Calculated properties

A C atom (in C6H16NSi; bonded to 3 H and C; C-C 1.54 Å; one of 3 alike) of reacted SiH3(NiPr2) (split into C6H16NSi (on Ga and N) and H (on Ga)) on clean (10-10)-oriented GaN surface (1.01 nm⁻² coverage) was studied in PBEsol ΔSCF on r2SCAN+rVV10 geometries (remark: its lab check passed, but had no case like this; other products may be lower), where its binding energy Eb of the carbon 1s level with respect to the vacuum level of the surface without adsorbates (calibrated to one measured line) equals 290.48 eV.
Within r2SCAN, In_Sn-N_O in romarchite (tin monoxide) (charge 0, Cs symmetry, local vibrational mode: the 2nd highest of 2) (remark: its lab check passed, but had no case like this) is found to have a vibrational frequency in the harmonic approximation of 573 cm-1 and a harmonic wavenumber after ¹⁴N → ¹⁵N isotopic substitution at the defect N atom of 560 cm-1.
the reaction H2O* + Cl* → HCl* + OH* on Al/Cu-terminated η2-CuAl(001) (axes b < c < a) was studied in rev-vdW-DF2 (remark: this method missed its lab check; a lower minimum lies just before the saddle), where its energy barrier measured from the isolated adsorbed reactants equals 1.01 eV.
Nb bulk diffusion in Mo (bcc) was studied in PBEsol (remark: the same calculation in r2SCAN missed its lab check), where its relative energy of substitutional Nb, referenced to the most stable Nb state there equals 0.00 eV and its relative stability of the Nb_Mo–V_Mo pair (energy above the most stable Nb state there) equals 2.96 eV.